Calculated properties

| Compound | Symmetry | Method | Energy of formation [eV/atom] |
|---|---|---|---|
| BiTlNa | Pnma | r2SCAN+rVV10 | -0.22 |
| ZrMg2Sc2 | I4/mmm | r2SCAN | -0.04 |